With transition-state theory on HSE06-D3(BJ)//r2SCAN+rVV10, we obtain for the reaction [C7H5O2]* + Ru(tmm)(CO)3 → [C7H5O2]Ru(tmm)(CO)2* + CO (Ru(tmm)(CO)3 = tricarbonyl(trimethylenemethane)ruthenium) at a full inhibitor layer of benzoic acid (bound by PhCOOH + NH2* → C7H5O2* + NH3; 4.3 per nm²) on amorphous Si3N4 with 4.3 NH2 and 4.3 NH per 100 Å² of surface (1.16 nm² cell, gas at 10 Pa) (remark: not checked against measurements; from a constrained structure, not a true saddle; its edge-sharing tetrahedra may be unusually reactive; one patch of a glass that a learned potential made; the slab has a lower form; with estimated vibrations) a log10 of the rate constant of the reaction from the adsorbed state in s⁻¹ (250 °C) of -41.3. With transition-state theory on optB88-vdW//r2SCAN+rVV10, we obtain for the reaction Zr(NMe2)4 → Zr(NMe2)3* + NMe2* (Zr(NMe2)4 = tetrakis(dimethylamido)zirconium) at a full inhibitor layer of bis(dimethylamino)dimethylsilane (bound by SiMe2(NMe2)2 → SiC4H12N* + C2H6N*; 1.3 per nm²) on clean tungsten (110) surface (1.48 nm² cell, gas at 10 Pa) (remark: not checked against measurements; the inhibitors move aside, over an unknown barrier; with estimated vibrations) a log10 of the rate constant of the reaction from the adsorbed state in s⁻¹ (250 °C) of -10.4. With transition-state theory on optB88-vdW//r2SCAN+rVV10, we obtain for the reaction O-H* + Ru(tmm)(CO)3 → O-Ru(CO)3(tmm·H)* (Ru(tmm)(CO)3 = tricarbonyl(trimethylenemethane)ruthenium) at a full inhibitor layer of acetic acid (bound by AcOH + OH* → C2H3O2* + H2O; 6.7 per nm²), less one molecule per cell, on amorphous HfO2 surface bearing 6.7 OH groups per nm² (1.19 nm² cell, gas at 10 Pa) (remark: not checked against measurements; a surface atom is drawn up, over an unknown barrier; an unconfirmed saddle; one patch of a glass that a learned potential made; with estimated vibrations) a log10 of the rate constant of the reaction from the adsorbed state in s⁻¹ (250 °C) of -1.6. Calculations on the reaction O-H* + Mo(PhEt)2 → O-Mo(PhEt)(PhEt·H)* (Mo(PhEt)2 = bis(ethylbenzene)molybdenum) at a full inhibitor layer of ethanol (bound by EtOH + OH* → C2H5O* + H2O; 5.4 per nm²) on amorphous Al2O3 surface bearing 7.2 OH groups per nm² (1.11 nm² cell, gas at 10 Pa) with transition-state theory on optB88-vdW//r2SCAN+rVV10 (remark: not checked against measurements; a spectator ligand has slipped on or left its metal; crowded by its periodic images; from a constrained structure, not a true saddle; one patch of a glass that a learned potential made; the slab has a lower form; with estimated vibrations) yield a log10 of the rate constant of the reaction from the adsorbed state in s⁻¹ (250 °C) of -19.3. With transition-state theory on optB88-vdW//r2SCAN+rVV10, we obtain for the reaction [C5H14NSi]* + AlMe3 → Me* + [C5H14NSi]AlMe2* (AlMe3 = trimethylaluminium) at a full inhibitor layer of (dimethylamino)trimethylsilane (bound by SiMe3(NMe2) → SiC5H14N* + ½ H2; 1.9 per nm²) on clean ruthenium (0001) surface (1.57 nm² cell, gas at 10 Pa) (remark: not checked against measurements; an unconfirmed saddle; with estimated vibrations) a log10 of the rate constant of the reaction from the adsorbed state in s⁻¹ (250 °C) of -1.6. With transition-state theory on rev-vdW-DF2//r2SCAN+rVV10, we obtain for the reaction C-H* + RuO4 → C-(RuO4·H)* at a full inhibitor layer of butanoic acid (bound by nPrCOOH + OH* → C4H7O2* + H2O; 0.7 per nm²) on methyl-terminated amorphous SiO2 with residual OH (2.8 Si-CH3 and 1.4 OH per nm²), a model of SiOCH (1.45 nm² cell, gas at 10 Pa) (remark: not checked against measurements; one patch of a glass that a learned potential made; the slab may have a lower form; with estimated vibrations) a log10 of the rate constant of the reaction from the adsorbed state in s⁻¹ (250 °C) of 1.5. With transition-state theory on HSE06-D3(BJ)//r2SCAN+rVV10, we obtain for the reaction [C5H13O2Si]* + Hf(NMe2)4 → NMe2* + [C5H13O2Si]Hf(NMe2)3* (Hf(NMe2)4 = tetrakis(dimethylamido)hafnium) at a full inhibitor layer of trimethoxy(propyl)silane (bound by Si(nPr)(OMe)3 + H* → SiC5H13O2* + CH4O; 2.3 per nm²) on hydroxylated m-ZrO2(-111) with 4.5 × 10¹⁴ bridging OH/cm² (1.33 nm² cell, gas at 10 Pa) (remark: not checked against measurements; from a constrained structure, not a true saddle; with estimated vibrations) a log10 of the rate constant of the reaction from the adsorbed state in s⁻¹ (250 °C) of -32.2.